We ran r2SCAN+rVV10 on a surface Si atom (bonded to 3 Si, and to Cl of the adsorbate; 1.5 Å below the adsorbate-free surface's top heavy atom) beside reacted AlCl3 (split into AlCl2F (with F from the slab, on F) and Cl (on Si)) on Si(100)-(2×1), with one F on each dimer atom (coverage 0.85 per nm²) (remark: other products may be lower) and found that its minimum bond distance r_min(Si–Si) is 2.35 Å, its max. Si-Si bond distance is 2.40 Å and its Si–Cl(ads) bond length is 2.10 Å.